{"compound": "Na3AgCd2Bi2O", "space_group": "Immm", "system": "(013) surface", "method": "DFT-r2SCAN", "work function φ [eV]": 3.1}
{"compound": "ordered Sn0.8Ge0.2 (1 0 7) surface", "space_group": "Imma", "method": "DFT-r2SCAN", "work function φ [eV]": 4.6}
{"compound": "Ga3Mn2 (0 0 1) surface", "space_group": "I4/mmm", "method": "DFT-r2SCAN", "work function φ [eV]": 4.8}
{"compound": "Nb2ZrN2 (20-21) surface", "space_group": "P63/mmc", "method": "DFT-r2SCAN", "work function φ [eV]": 3.7}
{"compound": "FeRhAl2", "space_group": "P4/mmm", "system": "(104) surface", "method": "DFT-r2SCAN", "work function φ [eV]": 4.8}
{"compound": "Mn3Pd", "space_group": "P63/mmc", "system": "(10-10) surface", "method": "DFT-r2SCAN", "work function φ [eV]": 4.5}
{"compound": "ThCr2Si2-type SrCo2Si2", "space_group": "I4/mmm", "system": "(001) surface, no spin", "method": "DFT-r2SCAN", "work function φ [eV]": 1.7}
{"compound": "Y2BiSe", "space_group": "P63/mmc", "system": "(10-16) surface", "method": "DFT-r2SCAN", "work function φ [eV]": 3.0}
{"compound": "Sc4MnRuIn2", "space_group": "P4/mmm", "system": "(101) surface", "method": "DFT-r2SCAN", "work function φ [eV]": 3.8}
{"compound": "Mn2Nb (1 0 7) surface", "space_group": "I4/mmm", "method": "r2SCAN+rVV10", "work function φ [eV]": 4.0}
{"compound": "Ta2Fe4AlSi", "space_group": "P4/mmm", "system": "(112) surface", "method": "DFT-r2SCAN", "work function φ [eV]": 4.6}
{"compound": "W3B", "space_group": "R-3c", "system": "(10-14) surface", "method": "DFT-r2SCAN", "work function φ [eV]": 4.3}
{"compound": "Hf3O (11-26) surface", "space_group": "R-3c", "method": "DFT-r2SCAN", "work function φ [eV]": 3.4}
{"compound": "Mo4CP2", "space_group": "Pbam", "system": "(110) surface", "method": "DFT-r2SCAN", "work function φ [eV]": 4.8}
{"compound": "Rh2CoGa", "space_group": "Fm-3m", "system": "(211) surface", "method": "DFT-r2SCAN", "work function φ [eV]": 4.6}
{"compound": "AlYB4 (2 1 1) surface", "space_group": "Pbam", "method": "DFT-r2SCAN", "work function φ [eV]": 4.0}
{"compound": "Fe2Nb (11-20) surface", "space_group": "P6222", "method": "r2SCAN+rVV10", "work function φ [eV]": 4.0}
{"compound": "LiMnNiGe", "space_group": "F-43m", "system": "(110) surface", "method": "DFT-r2SCAN", "work function φ [eV]": 3.4}
{"compound": "dhcp FeH (10-11) surface", "method": "DFT-r2SCAN", "work function φ [eV]": 4.5}
{"compound": "Ir3CoFe2 (3 1 1) surface", "space_group": "Cmmm", "method": "DFT-r2SCAN", "work function φ [eV]": 5.1}
{"compound": "WGe2", "space_group": "I4/mmm", "system": "(101) surface", "method": "DFT-r2SCAN", "work function φ [eV]": 4.9}
{"compound": "Co3C", "space_group": "Pnma", "system": "(031) surface", "method": "DFT-r2SCAN", "work function φ [eV]": 5.1}
{"compound": "Pd7Ni2Sb (1 1 -3) surface", "space_group": "C2/m", "method": "DFT-r2SCAN", "work function φ [eV]": 4.8}
{"compound": "Cr6GaGe", "space_group": "Pm-3", "system": "(210) surface", "method": "DFT-r2SCAN", "work function φ [eV]": 4.4}